Calculations on KNaSbNbO6 (F-43m) ((110) in-plane biaxial strain of -1.5%) with PET-OMAD-S (machine-learned potential) yield an energy relative to the unstrained structure of 6.104 meV atom⁻¹ and a half-trace of the in-plane stress tensor (compression negative) of -5.391 GPa.
With GGA-PBE, we obtain for SnPtS4 (P2/m) ((100) in-plane biaxial strain of -1%) (remark: doubtful: it includes the strain energy of another functional's geometry) an energy relative to the unstrained structure of 6.057 meV atom⁻¹.
With CHGNet 0.3.0 (machine-learned potential), we obtain for wurtzite aluminum antimonide (P63mc) ((0001) in-plane biaxial strain of +2.4%, no out-of-plane cell relaxation) an energy relative to the unstrained structure of 9.134 meV atom⁻¹ and a half-trace of the in-plane stress tensor (compression negative) of 1.837 GPa.
Calculations on Al3AsSb2 (P3m1) ((11-20) in-plane biaxial strain of -1.5%) with PBE0 (remark: doubtful: it includes the strain energy of another functional's geometry) yield an energy relative to the unstrained structure of -0.190 meV atom⁻¹.
Calculations on Ni3Cu3Sn2 (Pm) (-1.5% uniaxial strain along [001]) with MACE-MPA-0 (machine-learned potential) yield an energy relative to the unstrained structure of 1.344 meV atom⁻¹ and a tension-positive uniaxial stress of -2.203 GPa.
Calculations on ordered Ba0.5Sr0.5TiO3 (Amm2) ((001) in-plane biaxial strain of +2.4%, no out-of-plane cell relaxation) with r²SCAN yield an energy relative to the unstrained structure of 16.41 meV atom⁻¹ and a half-trace of the in-plane stress tensor (compression negative) of 8.233 GPa.
With GGA-PBEsol, we obtain for ordered Ba0.5Sr0.5Ti0.5Zr0.5O3 (F-43m) ((001) in-plane biaxial strain of -1.6%) an energy relative to the unstrained structure of 8.426 meV atom⁻¹ and a half-trace of the in-plane stress tensor (compression negative) of -6.478 GPa.
Calculations on 2H-WSSe (P63mc) ([0001], [11-20] shear strain component = +3.6%) with PET-OMat-S+D3(BJ) (machine-learned potential) yield an energy relative to the unstrained structure of 1.103 meV atom⁻¹ and a τ_shear of 0.504 GPa.
Calculations on tetragonal PbTiO3 (P4mm) (-0.75% uniaxial strain along [110]) with PET-OMat-S+D3(BJ) (machine-learned potential) (remark: doubtful: it relaxed to a cell whose proportions differ from the given one's by over 8%) yield an energy relative to the unstrained structure of 0.439 meV atom⁻¹ and a tension-positive uniaxial stress of -1.143 GPa.
With MACE-MPA-0 (machine-learned potential), we obtain for ZB gallium arsenide ((110) in-plane biaxial strain of +1%) an energy relative to the unstrained structure of 1.865 meV atom⁻¹ and a half-trace of the in-plane stress tensor (compression negative) of 1.246 GPa.
With r²SCAN, we obtain for VPbS2 (P63/mmc) (-1% biaxial strain in the (11-20) plane) an energy relative to the unstrained structure of 2.611 meV atom⁻¹ and a half-trace of the in-plane stress tensor (compression negative) of -2.032 GPa.
Calculations on Co4NiAl5 (P4/m) ((001) in-plane biaxial strain of -1.2%) with SevenNet-0 (machine-learned potential) yield an energy relative to the unstrained structure of 1.883 meV atom⁻¹ and a half-trace of the in-plane stress tensor (compression negative) of -2.107 GPa.
Calculations on fresnoite (Ba2TiSi2O8) ((100) in-plane biaxial strain of -2.25%, no out-of-plane cell relaxation) with rigid-ion Morse (force field) yield an energy relative to the unstrained structure of 9.388 meV atom⁻¹ and a half-trace of the in-plane stress tensor (compression negative) of -4.826 GPa.
With PET-OMAD-S (machine-learned potential), we obtain for zinc-blende germanium carbide (F-43m) (+1.2% strain applied along the [111] axis) an energy relative to the unstrained structure of 2.146 meV atom⁻¹ and a tension-positive uniaxial stress of 4.749 GPa.
With r²SCAN, we obtain for ordered SrHf0.5Ti0.5O3 (Amm2) ((100) in-plane biaxial strain of -3%) an energy relative to the unstrained structure of 24.09 meV atom⁻¹ and a half-trace of the in-plane stress tensor (compression negative) of -10.71 GPa.
With GGA-PBEsol, we obtain for ordered In0.75Ga0.25N (C2/m) ((001) in-plane biaxial strain of +1.6%, no out-of-plane cell relaxation) an energy relative to the unstrained structure of 7.550 meV atom⁻¹ and a half-trace of the in-plane stress tensor (compression negative) of 6.381 GPa.
With rev-vdW-DF2, we obtain for K2TaNbO6 (R3m) (-0.75% biaxial strain in the (0001) plane) an energy relative to the unstrained structure of 1.631 meV atom⁻¹ and a half-trace of the in-plane stress tensor (compression negative) of -2.442 GPa.
With revPBE+D3, we obtain for zinc-blende cadmium sulfide (+1.5% strain applied along the [111] axis) an energy relative to the unstrained structure of 1.139 meV atom⁻¹ and a tension-positive uniaxial stress of 0.956 GPa.
With PBE+D3(BJ), we obtain for ScTaCl8 (P2) ([010], [100] shear strain component = +2.25%) an energy relative to the unstrained structure of 0.426 meV atom⁻¹ and a τ_shear of 0.228 GPa.
With SevenNet-0 (machine-learned potential), we obtain for YRe2SiC (Cmcm) ((001) in-plane biaxial strain of -2%) an energy relative to the unstrained structure of 8.437 meV atom⁻¹ and a half-trace of the in-plane stress tensor (compression negative) of -4.306 GPa.
Calculations on CaCO3 (calcium carbonate) (Pnma) ((001) in-plane biaxial strain of +1.6%) with PET-OMat-S (machine-learned potential) yield an energy relative to the unstrained structure of 1.745 meV atom⁻¹ and a half-trace of the in-plane stress tensor (compression negative) of 1.360 GPa.
Calculations on Ti5Nb (Pmmm) ((010) in-plane biaxial strain of +2.4%) with optB88-vdW (remark: doubtful) yield an energy relative to the unstrained structure of 2.195 meV atom⁻¹.
With GGA-PBE, we obtain for ordered LaW0.5Mo0.5N3 (Pmm2) ([010] axis strained by +2.4%, remaining dimensions unchanged) an energy relative to the unstrained structure of 6.223 meV atom⁻¹ and a tension-positive uniaxial stress of 6.110 GPa.
Calculations on TaNbSb2O10 (Pm) (+2.4% biaxial strain in the (001) plane, other dimensions held) with PET-MAD-S 1.6 (machine-learned potential) yield an energy relative to the unstrained structure of 23.11 meV atom⁻¹ and a half-trace of the in-plane stress tensor (compression negative) of 10.75 GPa.